Simulation summary

According to r²SCAN+rVV10, Ag3VS4 (P-43n) has a shear modulus of 11 GPa and a Young's modulus of 30 GPa. At the r²SCAN+rVV10 level, Be1 Cu1 Ga1 Hg1 Te4 (I-4) shows a shear modulus of 25 GPa and a Young's modulus of 65 GPa. According to r²SCAN, Ca1 Ga4 Mg1 Te8 (P-4) has a shear modulus of 10 GPa and a Young's modulus of 27 GPa. According to r²SCAN, Mo1 O4 Sn1 (P2₁3) has a shear modulus of 17 GPa and a Young's modulus of 41 GPa. At the r²SCAN level, LiCdAl3P4 (P-43m) shows a shear modulus of 45 GPa and a Young's modulus of 113 GPa. According to r²SCAN+rVV10, MgBe3Te4 (P63mc) has a shear modulus of 28 GPa and a Young's modulus of 72 GPa. According to r²SCAN+rVV10, Bi12 Ca1 Sr3 (Pm) has a shear modulus of 17 GPa and a Young's modulus of 43 GPa. At the r²SCAN level, Ba3 Bi4 Br12 Sr9 (Pmmm) shows a shear modulus of 16 GPa and a Young's modulus of 40 GPa. According to PBEsol, As1 B3 O6 (C2/c) has a shear modulus of 10 GPa and a Young's modulus of 25 GPa. According to r²SCAN, Al2 Be1 Mg1 N6 Si2 (Cm) has a shear modulus of 137 GPa and a Young's modulus of 338 GPa. According to r²SCAN, C2 Li2 (Cmce) has a shear modulus of 29 GPa and a Young's modulus of 71 GPa. At the r²SCAN level, NiPtZn2 (P4/mmm) shows a shear modulus of 66 GPa and a Young's modulus of 176 GPa. According to r²SCAN, Co4 Pt1 (I4/m) has a shear modulus of 85 GPa and a Young's modulus of 223 GPa. At the r²SCAN level, Ir1 Rh3 (P6₃/mmc) shows a shear modulus of 116 GPa and a Young's modulus of 309 GPa. According to r²SCAN+rVV10, Cd4 Li8 Pb1 Sn3 Te16 (Pm) has a shear modulus of 10 GPa and a Young's modulus of 27 GPa. At the r²SCAN level, wurtzite-derived BeCN₂ shows a shear modulus of 309 GPa and a Young's modulus of 705 GPa. At the r²SCAN+rVV10 level, NiNb3F18 (R32) shows a shear modulus of 18 GPa and a Young's modulus of 45 GPa. At the PBEsol level, Al1 C1 Sc2 (P6₃/mmc) shows a shear modulus of 56 GPa and a Young's modulus of 140 GPa. According to r²SCAN, Mg1 Pt2 Si1 (P6₃/mmc) has a shear modulus of 58 GPa and a Young's modulus of 155 GPa. According to r²SCAN, Al1 C3 Ti2 W2 (P-6m2) has a shear modulus of 144 GPa and a Young's modulus of 365 GPa. According to r²SCAN, C2 Hf1 I1 Sc2 (P6₃/mmc) has a shear modulus of 84 GPa and a Young's modulus of 203 GPa. At the r²SCAN level, La5 N2 O14 Y1 (P-1) shows a shear modulus of 25 GPa and a Young's modulus of 65 GPa. According to r²SCAN, Sr7LaIr4Ta4O24 (P1) has a shear modulus of 62 GPa and a Young's modulus of 167 GPa. At the r²SCAN+rVV10 level, Cd2Al4S7 (Fmm2) shows a shear modulus of 23 GPa and a Young's modulus of 59 GPa. At the r²SCAN+rVV10 level, Ba6 Mg2 Sb2 Te5 (R-3m) shows a shear modulus of 21 GPa and a Young's modulus of 53 GPa. At the r²SCAN level, B8 BaO shows a shear modulus of 30 GPa and a Young's modulus of 79 GPa. As measured, BaO (Fm-3m) has a shear modulus of 36.7 GPa. At the r²SCAN+rVV10 level, Pd(SeO3)2 (P-3) shows a shear modulus of 31 GPa and a Young's modulus of 78 GPa. At the r²SCAN level, Be27 S26 (F-43m) shows a shear modulus of 66 GPa and a Young's modulus of 160 GPa. According to r²SCAN, Cu7 O4 (R-3m) has a shear modulus of 4 GPa and a Young's modulus of 12 GPa. At the r²SCAN level, Ga1 Ge5 Na1 Ni34 Zn23 (Amm2) shows a shear modulus of 45 GPa and a Young's modulus of 124 GPa. At the r²SCAN level, A15 Ti₃Sb shows a shear modulus of 64 GPa and a Young's modulus of 164 GPa. According to r²SCAN, Al4 In1 N5 (I-4) has a shear modulus of 112 GPa and a Young's modulus of 281 GPa.